{"compound": "amorphous SiO2 with 4.1 OH per nm²", "system": "band of the rock of CH3 bonded to O (mixed with the O-C stretch of CH3 bonded to O; 5 modes per cell) at the reacting site after the step O-H* + O-Hf(OMe)3* → (O)2Hf(OMe)2* + MeOH (earlier: Hf(OMe)4 monomer binds at O-H and loses OMe as MeOH), 1.5 nm² cell", "method": "r²SCAN+rVV10", "remark": "one small patch, and a learned potential made the glass; the product may have lower forms", "contribution of the assigned motion to the band [%]": 73}